r²SCAN+rVV10 gives neptunium(III) chloride (space group P6₃/m, no. 176) a bulk over shear modulus of 1.89, a longitudinal sound speed of 3.53 km/s, a transverse sound speed of 1.97 km/s, a mean sound speed of 2.19 km/s, a Debye temperature of 222 K and a minimum lattice thermal conductivity of 0.48 W/(m K).

r2SCAN predicts that Fe₃Ta₂Hf (space group P4/mmm, no. 123) (remark: metallic, and in good metals electrons carry most of the heat) has a bulk over shear modulus of 2.53, a longitudinal sound speed of 4.65 km/s, a transverse sound speed of 2.36 km/s, a mean sound speed of 2.65 km/s, a Debye temperature of 321 K and a minimum lattice thermal conductivity of 0.87 W/(m K).

r²SCAN+U gives AlNiZnO₄ (space group C2/c, no. 15) a bulk over shear modulus of 2.27, a longitudinal sound speed of 7.73 km/s, a transverse sound speed of 4.07 km/s, a mean sound speed of 4.55 km/s, a Debye temperature of 637 K and a minimum lattice thermal conductivity of 2.0 W/(m K).

r2SCAN gives GaCr₅ (space group Cmmm, no. 65) a bulk over shear modulus of 0.97, a longitudinal sound speed of 6.20 km/s, a transverse sound speed of 4.09 km/s, a mean sound speed of 4.47 km/s, a Debye temperature of 562 K and a minimum lattice thermal conductivity of 1.4 W/(m K).

r2SCAN gives Li4PtGaO6 (space group C2) a bulk over shear modulus of 1.73, a longitudinal sound speed of 5.79 km/s, a transverse sound speed of 3.31 km/s, a mean sound speed of 3.68 km/s, a Debye temperature of 528 K and a minimum lattice thermal conductivity of 1.6 W/(m K).

r2SCAN gives ZrPTe (space group Immm, no. 71) (remark: metallic, and in good metals electrons carry most of the heat) a bulk over shear modulus of 1.60, a longitudinal sound speed of 4.80 km/s, a transverse sound speed of 2.80 km/s, a mean sound speed of 3.11 km/s, a Debye temperature of 324 K and a minimum lattice thermal conductivity of 0.71 W/(m K).

r2SCAN gives AlAu₄Mg₂Sr (space group R-3m, no. 166) (remark: metallic, and in good metals electrons carry most of the heat) a bulk over shear modulus of 2.56, a longitudinal sound speed of 3.29 km/s, a transverse sound speed of 1.67 km/s, a mean sound speed of 1.87 km/s, a Debye temperature of 203 K and a minimum lattice thermal conductivity of 0.49 W/(m K).

r2SCAN gives Ni₄YP₃ (space group P4/mmm, no. 123) (remark: metallic, and in good metals electrons carry most of the heat) a bulk over shear modulus of 2.08, a longitudinal sound speed of 6.44 km/s, a transverse sound speed of 3.49 km/s, a mean sound speed of 3.89 km/s, a Debye temperature of 492 K and a minimum lattice thermal conductivity of 1.3 W/(m K).